DFT results

formula & symmetry & experiment & functional & remark & result \\
\hline
Ni₆HgIn₅ & Pmm2 & - & r2SCAN+rVV10, from the Fermi surface & - & ⟨ωp⟩ 4.70 eV \\
YRh3Si2 & P6/mmm & - & r2SCAN+rVV10 & - & magnetic moment 0.00 Bohr magnetons per atom \\
BaRe₂P₂ & I4/mmm & - & r2SCAN, from the optical spectrum & - & plasma frequency of the Drude term 4.44 eV \\
CdInCl₃ & Pnma & - & hybrid DFT (HSE06) & - & computed lowest direct bandgap 3.08 eV \\
NaInSnTe₄ & I4̄ & - & hybrid DFT (HSE06) & - & computed lowest direct bandgap 2.22 eV \\
Ta₃Te₂ & Cmme & - & r2SCAN+rVV10 & - & formation energy from the elements -0.20 eV atom⁻¹ \\
ScCl₃ & P6₃/mmc & ScCl3 (R-3): formation enthalpy = -220.8 kcal/mol (298 K) & HSE06+D3 & - & formation energy from the elements -2.30 eV atom⁻¹ \\
Rb₃TlCl₄ & Im3̄m & - & r2SCAN+rVV10 & - & formation energy from the elements -2.01 eV atom⁻¹ \\
Cs2HfO3 & Cmcm & - & r2SCAN+rVV10 & - & formation energy from the elements -2.65 eV atom⁻¹ \\
YAl₂Si₂ & P3̄m1 & - & r2SCAN+rVV10 & - & formation energy from the elements -0.42 eV atom⁻¹ \\
Sc4SnN3 & P3m1 & - & DFT-PBE & - & volume 14.3 Å3/atom \\
ordered AgIn₀.₅Al₀.₅Te₂ & I4̄ & - & an optimally tuned hybrid (PBE-based, with a spin-orbit correction) & - & computed direct–fundamental bandgap difference (optimally tuned hybrid functional) 0.00 eV \\
CaLaTc4Si4 & P4/nmm & - & DFT (r2SCAN) & the magnetic order is undecided & maximum local moment m_max 0.75 Bohr magnetons; magnetisation μ0M 0.04 T; absolute value of the spin polarization at EF 5 %; energy change from FM to the most stable non-FM ordering 0.0 meV per magnetic atom \\
K2NbP2 & Ibam & - & r2SCAN+rVV10 & - & formation energy from the elements -0.66 eV atom⁻¹ \\
TaWO5(OH) & Cm & - & r2SCAN+rVV10 & - & computed lowest direct bandgap 2.27 eV \\
NaLaMgH₆ & P3 & - & r2SCAN+rVV10 & - & formation energy from the elements -0.47 eV atom⁻¹ \\